rutile-phase TiO$_{2}$ containing 1 Al in place of Ti and 1 F in place of O per 8 formula units, (001) film, biaxial strain η = 0%, minimum-energy configuration among those sampled, Cm space group, ideal rutile coordinates with a ≤ b, single domain, strain-clamped, at 0 K; r2SCAN+rVV10 with PBEsol's Born charges and ε∞ (remark: this method missed its lab check; undoped rutile TiO2 comes out much too soft); minimum principal static relative permittivity 70.9; intermediate principal static relative permittivity 79.6; largest eigenvalue of the static dielectric tensor 121
anatase TiO$_{2}$ supercell of 8 formula units with 1 La and 1 Ta substituting for Ti, lowest-energy arrangement identified, zero stress, space group P1, ideal anatase setting with a ≤ b, monodomain, clamped (constant-strain) response at 0 K; r2SCAN+rVV10 with PBEsol's Born charges and ε∞ (remark: this method missed its lab check; the cell is polar, so this may be a frozen ferroelectric's response); minimum principal static relative permittivity 24.8; intermediate principal static relative permittivity 44.4; largest eigenvalue of the static dielectric tensor 56.1